Calculated properties

Crystal & Functional & Base-10 logarithm of the forward reaction rate constant in s⁻¹ at 200 °C & Base-10 logarithm of the forward reaction rate constant in s⁻¹ at 300 °C & Base-10 logarithm of the forward reaction rate constant in s⁻¹ at 400 °C & log10 of the reverse rate coefficient in s⁻¹ per surface site at 300 °C, for unit coverages of the reacting species \\
\hline
dissociation of adsorbed CH$_2$CH into adsorbed CH$_2$C and H on the Al/Sc-terminated Al$_3$Sc(111) surface & harmonic transition-state theory on RPBE//rev-vdW-DF2 & 4.7 & 6.3 & 7.4 & 3.9 \\